| crystal | case | functional | remark | result |
|---|---|---|---|---|
| O dangling bond (backed by three Hf) near the interface of amorphous HfO2 on monolayer MoS2 | 2.0 Å deep in a-HfO2, measured from interface 1 | HISS | one site in one model; the glass itself may hold the carrier; the carrier is trapped on other atoms nearby; the same calculation in HSE06 missed its lab check | Fermi level at the 0/-1 charge-state crossover, relative to the monolayer MoS2 VBM 0.46 eV |
| O vacancy near the interface of an amorphous SiO2 layer on a MoS2 monolayer | a-SiO2 side, 2.7 Å from interface 1, site with 2 Si nearest neighbors | HISS | one site in one model; a metastable level in HSE06; not converged with the cell's size; the same calculation in HSE06 missed its lab check | Fermi level at the +2/+1 charge-state crossover, relative to the monolayer MoS2 VBM 0.37 eV |